First-principles data

With DFT-LDA, we obtain for monoclinic Ba$_{2}$SrTi$_{3}$O$_{9}$ (Pm, monoclinic) (remark: doubtful) a hole mass (harmonic mean over directions) of 1.264 m_e.

With GGA-PBEsol, we obtain for Al2ZrO5 (Cmcm) (+1.12% shear strain between [100] and [001]) a hole mass (harmonic mean over directions) of 1.133 m_e, an energy relative to the unstrained cell of 0.454 meV/atom and a shear stress of 1.163 GPa.

With PBE+D3(BJ), we obtain for monoclinic ZrTiCl$_{8}$ (P2, monoclinic) (+1.5% biaxial strain in the (001) plane) (remark: doubtful) a hole mass (harmonic mean over directions) of 2.046 m_e.

Calculations on HgZn4S5 (R3m) (+2.4% shear strain between [0001] and [11-20]) with GGA-PBEsol yield a hole mass (harmonic mean over directions) of 0.439 m_e, an energy relative to the unstrained cell of 0.928 meV/atom and a shear stress of 0.613 GPa.

Calculations on hexagonal NaLiBa$_{2}$P$_{2}$ (P$\bar{6}$2m, hexagonal) with GGA-PBEsol yield a hole mass (harmonic mean over directions) of 0.297 m_e.

Calculations on orthorhombic Cu$_{2}$SiP$_{2}$Cl$_{2}$ (Fmm2, orthorhombic) with GGA-PBE (remark: doubtful) yield a hole mass (harmonic mean over directions) of 0.459 m_e.

With GLLB-SC, we obtain for MgZn3O4 (P3m1) (-1.6% biaxial strain in the (0001) plane) a hole mass (harmonic mean over directions) of 0.985 m_e.

With GGA-PBE, we obtain for SnWO5 (Pmc21) (+0.8% biaxial strain in the (100) plane) (remark: doubtful) a hole mass (harmonic mean over directions) of 3.944 m_e.